Simulation summary

According to r2SCAN+DMFT at 600 K, paramagnetic, tetragonal GaTi8N4 in I4/m, #87 has a mass enhancement by DMFT of 1.20, an electronic heat capacity coefficient γ by DMFT, per formula unit of 19.0 mJ/(mol K²), a largest instantaneous local moment along one axis by DMFT of 1.54 μB, a paramagnet's largest lasting local moment along one axis by DMFT of 0.10 μB and a paramagnet's gap by DMFT of 0.0 eV.